Simulation summary

When Ta2V3W (R-3m) is calculated with r²SCAN (remark: doubtful: the average over energy may be far from the value at the Fermi level itself, and can even change the other way), the electronic density of states near the Fermi level (within about 0.4 eV) is 0.699 states/eV per atom.